At the the study of adsorption in HSE06 (starting from r²SCAN's structures) level, the (11-21) surface of hexagonal Pd2Ge [P-62m] shows a H adsorption energy (HSE06) of -0.53 eV. According to the study of adsorption in HSE06 (starting from r²SCAN+rVV10's structures), Al5Sb3Te3(110) [No. 25] has a H adsorption energy (HSE06) of -0.06 eV.